According to HSE06, the point defect Va<sub>Cu</sub><sup>×</sup> in HfTiNi<sub>2</sub>Cu<sub>2</sub>Ga<sub>2</sub> [No. 115] (32-atom cell) has a mean density of states in a window of roughly ±0.4 eV centred on E<sub>F</sub> of 0.337 states/eV per atom.
According to r2SCAN, the point defect Mn<sub>Fe</sub> in FeNi<sub>2</sub>W [No. 123] (12.5% Mn) has a mean density of states in a window of roughly ±0.4 eV centred on E<sub>F</sub> of 0.741 states/eV per atom.
At the r2SCAN level, Ag substituting for Pd (14-fold site) in Pd3B [Pnma] (4.17% Ag) shows a mean density of states in a window of roughly ±0.4 eV centred on E<sub>F</sub> of 0.350 states/eV per atom.
At the r2SCAN+rVV10 level, the point defect Zn<sub>Ni</sub><sup>×</sup> in NiZnAs [No. 129] (24-atom cell) shows a mean density of states in a window of roughly ±0.4 eV centred on E<sub>F</sub> of 0.345 states/eV per atom.
According to r2SCAN+D3(BJ), the point defect As<sub>S</sub> (site 6 of 6) in TaSn<sub>4</sub>S<sub>6</sub>Se<sub>4</sub> [No. 156] (1 in 18) has a mean density of states in a window of roughly ±0.4 eV centred on E<sub>F</sub> of 0.274 states/eV per atom.
At the PBEsol level, the point defect Va<sub>Sc</sub><sup>×</sup> in Sc<sub>2</sub>IrAl [No. 225] (32-atom cell) shows a mean density of states in a window of roughly ±0.4 eV centred on E<sub>F</sub> of 0.549 states/eV per atom.
At the r2SCAN+D3(BJ) level, the point defect Va<sub>Si</sub><sup>×</sup> (site 1 of 3) in Ca<sub>2</sub>Cu<sub>4</sub>Si<sub>3</sub>P [No. 99] (30-atom cell) shows a mean density of states in a window of roughly ±0.4 eV centred on E<sub>F</sub> of 0.267 states/eV per atom.
At the TM level, Y<sub>2</sub>Pt<sub>6</sub>P [No. 12] shows a mean density of states in a window of roughly ±0.4 eV centred on E<sub>F</sub> of 0.380 states/eV per atom.
At the HSE06 level, the point defect Va<sub>P</sub><sup>×</sup> (6-fold site) in YRu<sub>6</sub>P<sub>4</sub> [No. 187] (33-atom cell) (remark: doubtful: the average over energy may be far from the value at the Fermi level itself, and can even change the other way) shows a mean density of states in a window of roughly ±0.4 eV centred on E<sub>F</sub> of 0.352 states/eV per atom.
According to SG4, the point defect Va<sub>Ta</sub><sup>×</sup> (next to 8 Mo) in Ta<sub>4</sub>Mo<sub>3</sub>Ir [No. 47] (32-atom cell) has a mean density of states in a window of roughly ±0.4 eV centred on E<sub>F</sub> of 0.678 states/eV per atom.
At the PBEsol level, WMoAl<sub>10</sub> [No. 149] shows a mean density of states in a window of roughly ±0.4 eV centred on E<sub>F</sub> of 0.194 states/eV per atom.
At the vdW-DF level, LaPt<sub>2</sub>Au<sub>2</sub> [No. 71] shows a mean density of states in a window of roughly ±0.4 eV centred on E<sub>F</sub> of 0.358 states/eV per atom.
According to MS-B86bl, the point defect Lu<sub>Y</sub> in Y<sub>3</sub>Rh<sub>9</sub>Sn<sub>3</sub>Si<sub>2</sub> [No. 189] (1 in 6) has a mean density of states in a window of roughly ±0.4 eV centred on E<sub>F</sub> of 0.280 states/eV per atom.
At the r2SCAN level, the point defect Pt<sub>Al</sub> in MnAl (manganese aluminum) [No. 221] (1 in 16) shows a mean density of states in a window of roughly ±0.4 eV centred on E<sub>F</sub> of 0.522 states/eV per atom, a spin polarisation of the electronic states near the Fermi level of -36.86 %, a total spin moment m<sub>s</sub> of the cell of 53.88 μ_B and a largest on-site spin moment of 3.549 μ_B.
At the PBEsol level, the point defect Cd<sub>Mg</sub> (10-fold site) in BaMg<sub>8</sub>Al<sub>4</sub> [No. 139] (1 in 32) shows a mean density of states in a window of roughly ±0.4 eV centred on E<sub>F</sub> of 0.398 states/eV per atom.
According to HSE06, La2Pt4ZnGa3 [P-4m2] has a mean density of states in a window of roughly ±0.4 eV centred on E<sub>F</sub> of 0.551 states/eV per atom.
At the TASK level, the point defect Sn<sub>Nb</sub> (site 5 of 5) in TaNb<sub>5</sub>Co<sub>7</sub> [No. 160] (20% Sn) (remark: doubtful: the cells may be in different spin or electronic states, so their differences needn't come from the stated change) shows a mean density of states in a window of roughly ±0.4 eV centred on E<sub>F</sub> of 0.974 states/eV per atom and a total spin moment m<sub>s</sub> of the cell of 11.99 μ_B.
At the r2SCAN level, Ni<sub>8</sub>Pd<sub>2</sub>Al<sub>5</sub>Ga [No. 139] shows a mean density of states in a window of roughly ±0.4 eV centred on E<sub>F</sub> of 0.404 states/eV per atom and a ΔE<sub>mix</sub> vs. P4/mmm Ni<sub>4</sub>PdAl<sub>3</sub> and P4/mmm Ni<sub>4</sub>PdGa<sub>3</sub> of -5.239 meV atom⁻¹.
At the HSE06 level, the point defect Va<sub>Ge</sub><sup>×</sup> (next to 2 Hf, 3 Pd and 4 Sc) in Sc<sub>2</sub>HfPd<sub>3</sub>Ge<sub>3</sub> [No. 38] (36-atom cell) shows a mean density of states in a window of roughly ±0.4 eV centred on E<sub>F</sub> of 0.397 states/eV per atom.
According to MS2, Hf substituting for Zr in ZrCuAl [Imma] (25% Hf) has a mean density of states in a window of roughly ±0.4 eV centred on E<sub>F</sub> of 0.914 states/eV per atom.
According to MVS, the point defect Y<sub>La</sub> in LaPdSi [No. 198] (1 in 8) has a mean density of states in a window of roughly ±0.4 eV centred on E<sub>F</sub> of 0.478 states/eV per atom.
At the OFR2 level, the point defect Si<sub>As</sub> (next to 6 Nb) in TaNbCAs [No. 187] (1 in 8) shows a mean density of states in a window of roughly ±0.4 eV centred on E<sub>F</sub> of 0.327 states/eV per atom.
According to r2SCAN+rVV10, NbTe<sub>5</sub> [No. 63] has a mean density of states in a window of roughly ±0.4 eV centred on E<sub>F</sub> of 0.432 states/eV per atom.
According to r2SCAN, the point defect Si<sub>Zr</sub><sup>×</sup> in Zr<sub>2</sub>Al<sub>2</sub>Si<sub>2</sub>C<sub>5</sub> [No. 166] (33-atom cell) has a mean density of states in a window of roughly ±0.4 eV centred on E<sub>F</sub> of 0.145 states/eV per atom.
According to rMGGAC, the point defect Zr<sub>Sr</sub> in Ba<sub>4</sub>SrCa<sub>3</sub> [No. 123] (1 in 4) has a mean density of states in a window of roughly ±0.4 eV centred on E<sub>F</sub> of 1.579 states/eV per atom.
At the r2SCAN+rVV10 level, SrPdPO<sub>5</sub> [No. 15] (remark: doubtful: a missing or small moment may come from starting with too little spin, or none) shows a mean density of states in a window of roughly ±0.4 eV centred on E<sub>F</sub> of 0.440 states/eV per atom.
According to PBEsol, Pt<sub>2</sub>Pd<sub>7</sub> [No. 189] has a mean density of states in a window of roughly ±0.4 eV centred on E<sub>F</sub> of 1.722 states/eV per atom.
At the SOGGA level, the point defect Ni<sub>Ge</sub> (site 1 of 3) in La<sub>2</sub>Zn<sub>3</sub>AlGe<sub>4</sub> [No. 21] (1 in 12) shows a mean density of states in a window of roughly ±0.4 eV centred on E<sub>F</sub> of 0.378 states/eV per atom.
At the PBEsol level, the point defect Al<sub>Ga</sub> in WNi<sub>6</sub>Ga [No. 123] (1 in 4) shows a mean density of states in a window of roughly ±0.4 eV centred on E<sub>F</sub> of 0.728 states/eV per atom.
According to BEEF-vdW, the point defect Ca<sub>Cu</sub> in SrCu<sub>2</sub>O<sub>3</sub> [No. 65] (1 in 12) has a mean density of states in a window of roughly ±0.4 eV centred on E<sub>F</sub> of 0.312 states/eV per atom.
At the PBEsol level, the point defect Pb<sub>Bi</sub> in La<sub>4</sub>BiAsSe<sub>2</sub> [No. 10] (16.7% Pb) shows a mean density of states in a window of roughly ±0.4 eV centred on E<sub>F</sub> of 0.427 states/eV per atom.
At the r2SCAN level, a neutral Pt vacancy in MgPt4PdSb [P4/mmm] (28-atom cell) shows a mean density of states in a window of roughly ±0.4 eV centred on E<sub>F</sub> of 0.405 states/eV per atom.